Simulation summary

At the DFT (r2SCAN) level, hexagonal BiHf3N2 (P63/mmc) shows a calculated band gap of 0.00 eV.